With r²SCAN, we obtain for Cu6 Sc1 Si2(113) surface (P4/mmm, No. 123) a work function of 4.49 eV.